DFT results

Calculations on HfZr3Si4S4 (I4mm) with PW91 (remark: doubtful: it includes the strain energy of another functional's geometry) yield an energy of mixing ΔE$_{mix}$ (reference states: ZrSiS and HfSiS, both in space group P4/nmm) of -0.079 meV per atom.

With HSE06, we obtain for ZrHfSi$_{2}$S$_{2}$ (Imma) (remark: doubtful: it includes the strain energy of another functional's geometry) an energy of mixing ΔE$_{mix}$ (reference states: ZrSiS and HfSiS, both in space group P4/nmm) of 0.496 meV per atom.